DFT results

We ran DFT (r2SCAN) on AlRh₅Ti₂ (Pbam, no. 55) and found that its lowest plasma frequency of any direction is 2.06 eV, its highest plasma frequency of any direction is 3.35 eV, its plasma frequency along a is 3.35 eV, its plasma frequency along b is 2.06 eV, its plasma frequency along c is 3.28 eV and its root-mean-square Fermi velocity is 2.92 10⁵ m/s.
When Hf4SiC2 (Cmcm) is calculated with DFT (r2SCAN), the lowest plasma frequency of any direction is 2.84 eV, the highest plasma frequency of any direction is 4.26 eV, the plasma frequency along a is 4.26 eV, the plasma frequency along b is 3.23 eV, the plasma frequency along c is 2.84 eV and the root-mean-square Fermi velocity is 4.70 10⁵ m/s.